Computed values

TaW3NiSi7 in Pmm2 was studied in OFR2, where its density of states within about 0.4 eV of the Fermi energy equals 0.507 states/eV per atom. HfPdAu6 in C2/m (ordered C2/m structure with 50% unlike-atom pairs) was studied in DFT (r2SCAN), where its density of states within about 0.4 eV of the Fermi energy equals 0.394 states/eV per atom. ZnAuAg3 in Cm (ordered Cm structure with 100% unlike-atom pairs) was studied in DFT (r2SCAN), where its density of states within about 0.4 eV of the Fermi energy equals 0.256 states/eV per atom. Sr4Pd2Au in R3m (ordered R3m structure with 75% unlike-atom pairs) was studied in DFT (LDA), where its density of states within about 0.4 eV of the Fermi energy equals 0.554 states/eV per atom. Within r2SCAN-L, Sc4GeSe3 in P2/c is found to have a density of states within about 0.4 eV of the Fermi energy of 0.463 states/eV per atom. Zr3VGa2C2 in P-3m1 was studied in OFR2, where its density of states within about 0.4 eV of the Fermi energy equals 0.469 states/eV per atom. TiSn2NbSe8 in P3m1 (same cell size and shape as TiSn2NbS8) was studied in DFT (r2SCAN), where its density of states within about 0.4 eV of the Fermi energy equals 0.257 states/eV per atom. Cr4Al11 in P-1 (uniaxially strained by +3.6% along [100], zero transverse strain) was studied in DFT (PBEsol), where its density of states within about 0.4 eV of the Fermi energy equals 0.559 states/eV per atom, its spin polarisation near the Fermi level equals -26.12 %, its largest local magnetic moment (spin contribution) equals 1.663 μ_B, its strain energy equals 11.45 meV per atom and its stress along the uniaxial loading direction (positive for tension) equals 7.049 GPa. Within MVS, ZrFe4Al8 in I4/mmm (at a pressure of 5 GPa) is found to have a density of states within about 0.4 eV of the Fermi energy of 0.487 states/eV per atom, a spin polarisation near the Fermi level of -33.24 % and a largest local magnetic moment (spin contribution) of 2.204 μ_B. WPd5Te in P4/mmm was studied in DFT (PBEsol), where its density of states within about 0.4 eV of the Fermi energy equals 0.803 states/eV per atom. ordered TiSe1.5Te0.5 in P-6m2 (+2.4% uniaxial deformation along [0001]) was studied in rev-vdW-DF2, where its density of states within about 0.4 eV of the Fermi energy equals 0.673 states/eV per atom, its strain energy equals 1.079 meV per atom and its stress along the uniaxial loading direction (positive for tension) equals 0.758 GPa. Within DFT (r2SCAN), Mn5Pt in Cmmm is found to have a density of states within about 0.4 eV of the Fermi energy of 0.796 states/eV per atom and a largest local magnetic moment (spin contribution) of 3.272 μ_B.